Crystal  Space group  System  Method  Remark  Result
Cu2ZnGeTe4  I-42m  +0.5% biaxial strain in the (001) plane  DFT (r2SCAN)  -  elastic strain energy 0.256 meV/atom; average in-plane normal stress (+ tensile, − compressive) 0.325 GPa
Pt2Ge  Pnma  -  DFT (PBEsol)  -  mean density of states in a window of roughly ±0.4 eV centred on EF 0.240 states/eV per atom
monoclinic ordered Sn0.125Ge0.875  Cm  biaxially strained by +2% in the (001) plane, cell otherwise fixed  DFT (PBEsol)  -  mean density of states in a window of roughly ±0.2 eV centred on EF 0.049 states/eV per atom; elastic strain energy 8.106 meV/atom; average in-plane normal stress (+ tensile, − compressive) 2.736 GPa
hexagonal TaWO4  P-6m2  biaxial ε∥ = -0.75%, (0001) plane  rVV10  -  atomic volume 12 Å3/atom
orthorhombic PtPdSi2  Pmmm  lattice parameters set to PtPdNi2 values  DFT (PBE)  -  ⟨dNN⟩ 2.632 Å; ⟨d⟩ from the Si site to its 12 NNs 2.663 Å
tetragonal CaCdF4  P4/mmm  biaxial ε∥ = +1.6%, (100) plane  DFT (PBEsol)  without LO-TO splitting  ω_max(Γ) 382 cm^-1
tetragonal SrPbHf2O6  P4/mmm  lattice parameters set to SrPbTi2O6 values  optB88-vdW  doubtful  reciprocal of the direction-averaged inverse hole effective mass 1.553 m_e
trigonal AuGaTe2  P3m1  biaxially strained by +2% in the (0001) plane, cell otherwise fixed  PET-MAD-S 1.6 (machine-learned potential)  -  elastic strain energy 9.130 meV/atom; average in-plane normal stress (+ tensile, − compressive) 2.297 GPa